First-principles data

crystal  space group  case  functional  remark  dNN(Sc–O) at q = +2 [Å]  Sc off-site displacement, q = +2 [Å]
ZnInGaO4  R3m  scandium on the indium site  DD-RSH-CAM  this charge state isn't settled  2.02  0.36